TlSe-type In0.5Ga0.5Te / DFT (r2SCAN) / theoretical ε(lowest unoccupied) − ε(highest occupied): 0.057 eV